Task: estimate the PET-MAD corrected by r2SCAN, by classical dynamics at 300 K result for K2Ta2WO9 [P31m] (temperature: 800).
Answer: linear thermal expansion coefficient at 300 K from molecular dynamics with a DFT-corrected potential 6.5 ppm/°C